DFT results

formula; symmetry; functional; result
tetragonal MgHf2Au3; P4/mmm; r2SCAN+rVV10; average DOS within approximately ±0.2 eV of the Fermi level 0.722 states/eV per atom
cubic VAu7; Fm-3m; DFT (r2SCAN); net magnetization 0.43 Bohr magnetons per atom